Simulation summary

Ir (Fm-3m), step along [001] on the (110) surface, no reconstruction, monolayer-high, from the (650) vicinal surface with 14.9 Å wide terraces | r2SCAN+rVV10 on rescaled PBEsol geometries (remark: rough, as it depends on the slab's thickness; such dipoles came out smaller than the few measured ones) | step-induced dipole moment μ per edge repeat (μ > 0 lowers the work function): 0.016 D
Ni (Fm-3m), step along [010] on the (100) surface, no reconstruction, monolayer-high, from the (301) vicinal surface with 5.2 Å wide terraces | r2SCAN+rVV10 on rescaled PBEsol geometries (remark: such dipoles came out smaller than the few measured ones) | step-induced dipole moment μ per edge repeat (μ > 0 lowers the work function): 0.238 D
Rh (Fm-3m), step along [001] on the (110) surface, unreconstructed, one layer high, from the vicinal (320) surface with terraces 6.7 Å wide | LDA on rescaled PBEsol geometries (remark: rough, as it depends on the slab's thickness; such dipoles came out smaller than the few measured ones) | step-induced dipole moment μ per edge repeat (μ > 0 lowers the work function): 0.021 D